Calculated properties

We ran HSE06 + spin-orbit coupling on conduction-band electrons in Ti2Ba3O7 [#42] and found that its Seebeck coefficient at 300 K (doping 1e+18 per cm³) is -579 μV/K, its Seebeck coefficient at 300 K (doping 1e+19 per cm³) is -382 μV/K, its Seebeck coefficient at 300 K (doping 1e+20 per cm³) is -193 μV/K and its Seebeck coefficient at 300 K (doping 1e+21 per cm³) is -43 μV/K.

When GaMgAgSe3 [#8] is calculated with r²SCAN+rVV10, the highest phonon frequency is 333 cm-1, the highest longitudinal phonon frequency at gamma is 333 cm-1, the mean phonon frequency is 157 cm-1, the Debye temperature of the mean phonon frequency is 302 K, the widest phonon gap is 11 cm-1 and the zero point energy is 29.2 meV/atom.